Sb on Ta's site in Ta2AlC [P63/mmc] was studied in r2SCAN, where its magnetic moment of Sb equals 0 μB, its relaxation volume equals 7.8 Å³, its shortest Sb-Al distance equals 2.66 Å, its shortest Sb-C distance equals 3.00 Å and its shortest Sb-Ta distance equals 3.21 Å.